OsSbTe (P2$_1$/c, No. 14) by DFT (PBE) -> density 10.64 g/cm³, energy above competing phases 10 meV/atom, cohesive energy 4.57 eV/atom [experiment: density 10.96 g/cm³ (arsenopyrite type, 298 K, X-ray density)]
Li2Cu2Co5O10 (P-3m1) by DFT (r2SCAN) (remark: the magnetic order is undecided) -> largest atomic moment 0.31 μB, magnetisation 0.00 T, size of the spin polarisation at Fermi level 0.0 %, lead of parallel spins over the best other order -4 meV per magnetic atom
AgHg$_2$InTe$_4$ (I-4, No. 82) by HSEsol -> magnetic moment 0.0 μB/atom
RaThBr6 (C2/c) by r2SCAN+rVV10 -> computed least direct gap 4.28 eV
MnPdF$_5$ (P-1, No. 2) by DFT (r2SCAN) -> magnetic moment 0.6 μB/atom
barium magnesium orthosilicate (P6$_3$, No. 173) by DD-r2SCANH with spin-orbit coupling -> computed band gap 7.5 eV
U$_3$Fe$_4$Ge$_4$ (Immm, No. 71) by DFT (r2SCAN) -> volume 18 Å³/atom
Hf$_6$Os$_8$Be$_{15}$ (Fm-3m, No. 225) by DFT (r2SCAN) -> volume 13 Å³/atom